Crystal, Case, Method, Remark, Result
amorphous HfO2 with 6.7 OH per nm², "O atom (in C5HF6O2; bonded to C; accepting an H bond from O) of reacted hexafluoroacetylacetone (enol) (split into C5HF6O2 (on Hf) and H (on O)), coverage 0.84 per nm²", PBEsol ΔSCF on r2SCAN+rVV10 geometries, "its lab check passed, but had no case like this; one small patch, and a learned potential made the glass; other products may be lower", "core-level O 1s binding energy (from the vacuum level of the adsorbate-free surface, calibrated to one measured line) 536.37 eV; core-level O 1s binding-energy shift (relative to the substrate's own line) 1.85 eV"
low-cristobalite SiO₂ (101) facet terminated by single silanols at 4.9/nm², "surface O atom (bonded to H and Si, and to Ti of the adsorbate; 0.1 Å above the adsorbate-free surface's top heavy atom) beside intact adsorbed Ti(OEt)4, adsorbate coverage of 0.61 per nm²", r2SCAN ΔSCF on r2SCAN+rVV10 geometries, "its lab check passed, but had no case like this", "core-level O 1s binding energy (from the vacuum level of the adsorbate-free surface, calibrated to one measured line) 538.55 eV; core-level O 1s binding-energy shift (relative to the substrate's own line) 0.57 eV; initial-state part of the O 1s shift (relative to the substrate's own line) 0.45 eV; final-state (screening) part of the O 1s shift (relative to the substrate's own line) 0.12 eV"
bare (-111) surface of monoclinic ZrO₂, "surface O atom (bonded to 2 Zr, and to Cl of the adsorbate; 0.1 Å above the adsorbate-free surface's top heavy atom) beside reacted Cl2 (split into Cl (on O) and Cl (on Zr)), adsorbate coverage of 0.75 per nm²", PBEsol ΔSCF on r2SCAN+rVV10 geometries, "its lab check passed, but had no case like this; other products may be lower; less sure, as electrons probably drifted into a level that the hole pulls down", "core-level O 1s binding energy (from the vacuum level of the adsorbate-free surface, calibrated to one measured line) 537.38 eV; core-level O 1s binding-energy shift (relative to the substrate's own line) 2.04 eV"
bare Ir(111) slab, "O atom (in CO; bonded to C; one of 2 alike) of reacted Mo(CO)6 (split into C4MoO4 (on Ir) and 2 × CO (on Ir)), adsorbate coverage of 0.98 per nm²", r2SCAN ΔSCF on r2SCAN+rVV10 geometries, "its lab check passed, but had no case like this; other products may be lower", "core-level O 1s binding energy (from the Fermi level, calibrated to one measured line) 532.03 eV"